First-principles data

With r2SCAN+rVV10, we obtain for a neutral Ge atom on Si's site in H-covered Si(111) (1.15 nm² cell) an average germanium–host bond length in the first atomic layer of the surface of 2.38 Å, a mean Ge–host bond length d_avg at a site in the second atomic layer of 2.38 Å, a mean distance from Ge in the third atomic layer to its bonded host neighbours of 2.39 Å, a mean length of the Ge atom's bonds to the host (in the fourth atomic layer) of 2.39 Å and a mean length of the Ge atom's bonds to the host (in the eighth atomic layer) of 2.39 Å.

Calculations on the reaction Ge (adatom) + Al (top layer) → Ge (top layer) + Al (adatom) (incorporation of an adatom) on AlN(10-10) clean surface (1.23 nm² supercell) with r2SCAN+rVV10 yield an average Ge-surface bond length for an adsorbed Ge atom of 2.37 Å and a mean germanium–host bond length with germanium in the outermost layer of 2.23 Å.

With r2SCAN+rVV10, we obtain for a neutral Ge atom on Ga's site in GaN(0001) with adsorbed H (θ_H = 0.75 ML, cell area 1.05 nm²) (remark: the polar slab has an unscreened field; the reference has a trapped carrier, so it depends on that one's depth) a mean length of the Ge atom's bonds to the host (in the top atomic layer (a covered site)) of 1.89 Å, a mean length of the Ge atom's bonds to the host (in the top atomic layer (a threefold site)) of 1.91 Å, a mean distance from Ge in the third atomic layer to its bonded host neighbours of 1.88 Å and a mean length of the Ge atom's bonds to the host (in the fifth atomic layer) of 1.88 Å.